## TaMoCo<sub>3</sub>Ni<sub>3</sub> in Pm, #6, -2.25% biaxial strain parallel to (001)
DFT (PBEsol) results
remark: doubtful
average DOS within approximately ±0.2 eV of the Fermi level: 0.662 states/eV per atom